First-principles data

the gas-phase reaction CH3N(CH3)CH2CHCH2 → CH3N(CH3)CHCHCH2 + H was studied in ωB97M(2)//PBE0-D3(BJ) (remark: not checked against measurements), where its ΔH_298K of reaction equals 331.3 kJ mol⁻¹.
the gas-phase reaction Mg(vinyl)2 → MgH(vinyl) + C2H2 was studied in r2SCAN-D4//PBE0-D3(BJ) (remark: not checked against measurements), where its ΔH_298K for the reaction equals 170.8 kJ mol⁻¹.
the gas-phase reaction Ti(iBu)(OMe)3 → TiH(OMe)3 + Me2C=CH2 was studied in CCSD(T)//PBE0-D3(BJ) (remark: not checked against measurements), where its ΔH_298K for the reaction equals 109.7 kJ mol⁻¹.
Within ωB97M(2)//PBE0-D3(BJ), the gas-phase reaction SiH2Cl2 + HF → SiHFCl2 + H2 is found to have a ΔH_298K for the reaction of -129.9 kJ mol⁻¹.